CaLaAlHfO6 (Pc, monoclinic) | r2SCAN meta-GGA | elastic shear modulus: 100 GPa | modulus of elasticity in tension: 254 GPa